Computed values

## BaNi2N2 [I4/mcm, no. 140]
r²SCAN results
remark: the magnetic order is undecided
total magnetic moment per atom: 0.2 Bohr magnetons per atom

## YNi4PSe4 [C2/m, no. 12]
r2SCAN+rVV10 results
remark: the magnetic order is undecided
total magnetic moment per atom: 0.0 Bohr magnetons per atom

## Mg3NF3 [Pm-3m, no. 221]
r²SCAN results
total magnetic moment per atom: 0.0 Bohr magnetons per atom

## V5Pd4Au6 [C2/m, no. 12]
r²SCAN results
total magnetic moment per atom: 0.0 Bohr magnetons per atom

## ScSbN [P3m1, no. 156]
r2SCAN+rVV10 results
total magnetic moment per atom: 0.0 Bohr magnetons per atom

## Sc2SnSiSe6 [P6_3/mcm, no. 193]
r2SCAN+rVV10 results
total magnetic moment per atom: 0.0 Bohr magnetons per atom

## CeVO4 [P2/c, no. 13]
r²SCAN results
total magnetic moment per atom: 0.2 Bohr magnetons per atom

## CoTi2Te5 [P-1, no. 2]
r2SCAN+rVV10 results
total magnetic moment per atom: 0.2 Bohr magnetons per atom

## Bi2Sb2Te3 [R-3m, no. 166]
rev-vdW-DF2 results
total magnetic moment per atom: 0.0 Bohr magnetons per atom

## Mg3WO6 [P21/c]
r2SCANh results
total magnetic moment per atom: 0.0 Bohr magnetons per atom

## BaAuAs [P6_3/mmc, no. 194]
HSEsol results
total magnetic moment per atom: 0.0 Bohr magnetons per atom

## Ca4Ga5As [P2_1/m, no. 11]
r²SCAN results
total magnetic moment per atom: 0.0 Bohr magnetons per atom

## Ni9Ge [R-3m, no. 166]
r²SCAN results
remark: the magnetic order is undecided
total magnetic moment per atom: 0.5 Bohr magnetons per atom

## Tb2CuO4 [Cmce, no. 64]
r2SCAN+U results
remark: 4f moments left out
total magnetic moment per atom: 0.0 Bohr magnetons per atom

## Pd3B2 [Pmn2_1, no. 31]
r²SCAN results
total magnetic moment per atom: 0.0 Bohr magnetons per atom

## CsPbVSe4 [P2_1/c, no. 14]
r2SCAN+rVV10 results
total magnetic moment per atom: 0.0 Bohr magnetons per atom